## TiCoGe (Pnma)
r2SCAN results
mean spins with what they induce (Co): 0.84 μB

## BaSnBi (Immm)
r2SCAN+rVV10 results
absorption of a small sphere in water (400 to 700 nm): 14 μm²/μm³
absorption of a small sphere in water (700 to 1350 nm): 10 μm²/μm³